Simulation summary

Bi2FeScO6 (P21) by r²SCAN+U → formation energy per atom -2.07 eV per atom